Simulation summary

hexagonal BiIn₂Br (#187) by rev-vdW-DF2 (remark: doubtful) → density of states N(E) averaged over approximately E_F ± 0.2 eV 0.101 states/eV per atom
cubic lead metagermanate (#221) by WC (remark: doubtful) → density of states N(E) averaged over approximately E_F ± 0.2 eV 0.025 states/eV per atom
trigonal NiIr₂ (#164) by WC → density of states N(E) averaged over approximately E_F ± 0.2 eV 1.318 states/eV per atom, mean Fermi velocity ⟨v_F⟩ 3.893 10⁵ m/s
tetragonal Pt₆FeMn (#123), +1.5% uniaxial strain along [110] by r²SCAN+rVV10 → density of states N(E) averaged over approximately E_F ± 0.2 eV 0.635 states/eV per atom, spin polarization P close to the Fermi level 6.43 %, largest on-site spin moment 4.090 μ_B
cubic GaNi₂Ru (#225) by DFT (PBEsol) → density of states N(E) averaged over approximately E_F ± 0.2 eV 1.475 states/eV per atom, mean Fermi velocity ⟨v_F⟩ 1.534 10⁵ m/s, spin polarization P close to the Fermi level -43.73 %, largest on-site spin moment 0.676 μ_B
monoclinic Al₄ZrBaGe₄ (#10) by DFT (PBEsol) → density of states N(E) averaged over approximately E_F ± 0.2 eV 0.437 states/eV per atom
trigonal TiHfSe₂Te₂ (#156), -1% biaxial strain in the (0001) plane by r2SCAN meta-GGA → density of states N(E) averaged over approximately E_F ± 0.2 eV 0.238 states/eV per atom
orthorhombic Cr₂NbSi₆ (#21), +2% biaxial strain in the (001) plane, other dimensions held by DFT (PBE) → density of states N(E) averaged over approximately E_F ± 0.2 eV 0.447 states/eV per atom, strain energy per atom 12.70 meV atom⁻¹, average in-plane stress (tensile positive) 7.689 GPa
CrNbTe4, sheet, +2% biaxial strain in its plane by DFT (PBE) → density of states N(E) averaged over approximately E_F ± 0.2 eV 0.432 states/eV per atom, spin polarization P close to the Fermi level -13.33 %, largest on-site spin moment 2.740 μ_B, strain energy per atom 5.109 meV atom⁻¹, average in-plane stress (tensile positive) 1.054 N/m
monoclinic NbFeSe₄ (#10), at 3 GPa by rev-vdW-DF2 → density of states N(E) averaged over approximately E_F ± 0.2 eV 0.571 states/eV per atom, spin polarization P close to the Fermi level -33.18 %, largest on-site spin moment 0.697 μ_B
monoclinic IrHf₂ZrSi₄ (#6) by DFT (PBE) → density of states N(E) averaged over approximately E_F ± 0.2 eV 0.366 states/eV per atom
PtCuGa2 (P4/mmm) by DFT (PBE) → density of states N(E) averaged over approximately E_F ± 0.2 eV 0.307 states/eV per atom, mean Fermi velocity ⟨v_F⟩ 7.909 10⁵ m/s
trigonal BaGeAs₂ (#156), on the lattice of PbGeAs2 by PBE+D3(BJ) → density of states N(E) averaged over approximately E_F ± 0.2 eV 0.833 states/eV per atom, mean Fermi velocity ⟨v_F⟩ 2.540 10⁵ m/s
hcp ruthenium metal by DFT (PBE) → density of states N(E) averaged over approximately E_F ± 0.2 eV 0.844 states/eV per atom, mean Fermi velocity ⟨v_F⟩ 6.276 10⁵ m/s
MnP-type nickel monosilicide (#62) by r2SCAN meta-GGA → density of states N(E) averaged over approximately E_F ± 0.2 eV 0.227 states/eV per atom
cubic Cd₃Y (#225), at 3 GPa by DFT (PBEsol) → density of states N(E) averaged over approximately E_F ± 0.2 eV 0.307 states/eV per atom, mean Fermi velocity ⟨v_F⟩ 8.588 10⁵ m/s
monoclinic Nb₃TaC₄ (#12) by DFT (PBEsol) → density of states N(E) averaged over approximately E_F ± 0.2 eV 0.355 states/eV per atom
trigonal AlMoTiC (#164) by DFT (PBE) → density of states N(E) averaged over approximately E_F ± 0.2 eV 0.304 states/eV per atom
delta′-Al₃Li (#221), -0.75% uniaxial strain along [111] by DFT-LDA → density of states N(E) averaged over approximately E_F ± 0.2 eV 0.308 states/eV per atom, mean Fermi velocity ⟨v_F⟩ 12.03 10⁵ m/s, strain energy per atom 0.272 meV atom⁻¹, applied uniaxial stress (σ > 0 for tension) -0.839 GPa
Mn₂P₂S₃Te₃, sheet, +2% biaxial strain in its plane by PW91 → density of states N(E) averaged over approximately E_F ± 0.2 eV 0.356 states/eV per atom, spin polarization P close to the Fermi level 53.56 %, largest on-site spin moment 4.087 μ_B
Sn4SiGe3 (Cm) by r2SCAN meta-GGA → density of states N(E) averaged over approximately E_F ± 0.2 eV 0.065 states/eV per atom
GeSiCSn (R3m), +3% shear strain between [1-100] and [11-20] by DFT (PBEsol) → density of states N(E) averaged over approximately E_F ± 0.2 eV 0.057 states/eV per atom, strain energy per atom 3.508 meV atom⁻¹, τ 2.005 GPa
rhombohedral WTa₂HfC₄ (#160) by DFT (PBE) → density of states N(E) averaged over approximately E_F ± 0.2 eV 0.301 states/eV per atom
monoclinic HfGeN₂ (#12) by WC → density of states N(E) averaged over approximately E_F ± 0.2 eV 0.114 states/eV per atom